DFT results

crystal & space group & functional & mixing energy relative to Ga2AsN and Al2AsN in the P-4m2 structure [meV atom⁻¹] \\
\hline
Ga3AlAs2N2 & Fmm2, no. 42 & PET-OMat-S (machine-learned potential) & -3.197 \\